First-principles data

C4H8NO4⁺ = C4H7NO4 + H⁺ in aqueous solution, ligand, in any protonation state: L-aspartate
functional: ωB97M-V/SMD//B3LYP-D4 with no outer waters and a literature proton hydration energy
remark: this method missed its lab check; the method's mean absolute error on like measurements is 3.0 log units
negative base-10 logarithm of the acid dissociation constant at 25 °C: -0.7
standard Gibbs energy of reaction (ΔrG°) at 25 °C: -3.9 kJ mol⁻¹

loss of H⁺ from [MoO3F(H2O)]⁻ to give [MoO3F(OH)]²⁻ in aqueous solution
functional: ωB97M-V/SMD//B3LYP-D4 with no outer waters and a literature proton hydration energy
remark: this method missed its lab check; the method's mean absolute error on like measurements is 4.1 log units
negative base-10 logarithm of the acid dissociation constant at 25 °C: 10.2
standard Gibbs energy of reaction (ΔrG°) at 25 °C: 58.1 kJ mol⁻¹

loss of H⁺ from [Fe(OH)3(H2O)]⁻ to give [Fe(OH)4]²⁻ in aqueous solution
functional: ωB97M-V/SMD//B3LYP-D4 with 12 explicit outer waters
remark: this method missed its lab check; the method's mean absolute error on like measurements is 1.6 log units
negative base-10 logarithm of the acid dissociation constant at 25 °C: 13.2
standard Gibbs energy of reaction (ΔrG°) at 25 °C: 75.2 kJ mol⁻¹

aqueous-phase deprotonation reaction [Ir(OH)2(H2O)4]²⁺ → [Ir(OH)3(H2O)3]⁺ + H⁺
functional: LC-ωPBE-D3(BJ)/SMD//B3LYP-D4 with no outer waters and a literature proton hydration energy
remark: the same calculation in ωB97M-V/SMD missed its lab check; the method's mean absolute error on like measurements is 4.1 log units
negative base-10 logarithm of the acid dissociation constant at 25 °C: -1.2

formation of [Ge(C3H2O4)(OH)3(H2O)]⁻ from [Ge(C3H3O4)(OH)3] and H2O in aqueous solution with release of H⁺, ligand, in any protonation state: malonate
functional: PBE0-D3(BJ)/SMD//B3LYP-D4 with no outer waters and a literature proton hydration energy
remark: the same calculation in ωB97M-V/SMD missed its lab check; the method's mean absolute error on like measurements is 4.1 log units
negative base-10 logarithm of the acid dissociation constant at 25 °C: 5.4

loss of H⁺ from [WO2(C2H3O2)(OH)2(H2O)]⁻ to give [WO2(C2H3O2)(OH)3]²⁻ in aqueous solution, ligand, in any protonation state: acetate
functional: r2SCAN-D4/SMD//B3LYP-D4 with 12 explicit outer waters
remark: the same calculation in ωB97M-V/SMD missed its lab check; the method's mean absolute error on like measurements is 2.6 log units
negative base-10 logarithm of the acid dissociation constant at 25 °C: 7.3

dissociation of C6H7O7⁻ into H⁺ and C6H6O7²⁻ in water, ligand, in any protonation state: citrate
functional: PBE0-D3(BJ)/SMD//B3LYP-D4 with 12 explicit outer waters
remark: the method's mean absolute error on like measurements is 1.6 log units
negative base-10 logarithm of the acid dissociation constant at 25 °C: 4.5

[MoOF(OH)2(H2O)2] = [MoOF(OH)3]⁻ + H2O + H⁺ in water
functional: ωB97M-V/SMD//B3LYP-D4 with no outer waters and a literature proton hydration energy
remark: this method missed its lab check; the method's mean absolute error on like measurements is 4.1 log units
negative base-10 logarithm of the acid dissociation constant at 25 °C: -0.6
standard Gibbs energy of reaction (ΔrG°) at 25 °C: -3.3 kJ mol⁻¹

reaction [Ni(C2H6O7P2)(H2O)4](aq) ⇌ [Ni(C2H5O7P2)(H2O)4]⁻(aq) + H⁺(aq), ligand, in any protonation state: 1-hydroxyethane-1,1-diphosphonate
functional: PBE0-D3(BJ)/SMD//B3LYP-D4 with no outer waters and a literature proton hydration energy
remark: the same calculation in ωB97M-V/SMD missed its lab check; the method's mean absolute error on like measurements is 4.1 log units
negative base-10 logarithm of the acid dissociation constant at 25 °C: 7.6

reversible dissociation of H2O2(aq) to HO2⁻(aq) and H⁺(aq), ligand, in any protonation state: peroxide
functional: ωB97M-V/SMD//B3LYP-D4 with no outer waters and a literature proton hydration energy
remark: this method missed its lab check; the method's mean absolute error on like measurements is 3.0 log units
negative base-10 logarithm of the acid dissociation constant at 25 °C: 17.0
standard Gibbs energy of reaction (ΔrG°) at 25 °C: 96.8 kJ mol⁻¹

the aqueous equilibrium [Sr(H2PO4)(H2O)7]⁺ ⇌ [Sr(HPO4)(H2O)7] + H⁺, ligand, in any protonation state: phosphate
functional: ωB97M-V/C-PCM//B3LYP-D4 with no outer waters and a literature proton hydration energy
remark: the same calculation in ωB97M-V/SMD missed its lab check
negative base-10 logarithm of the acid dissociation constant at 25 °C: 6.4

dissociation of [In(C3H2O4)(H2O)4]⁺ into [In(C3H2O4)(OH)(H2O)3] and H⁺ in aqueous solution, ligand, in any protonation state: malonate
functional: r2SCAN-D4/SMD//B3LYP-D4 with no outer waters and a literature proton hydration energy
remark: the same calculation in ωB97M-V/SMD missed its lab check; the method's mean absolute error on like measurements is 4.0 log units
negative base-10 logarithm of the acid dissociation constant at 25 °C: 1.1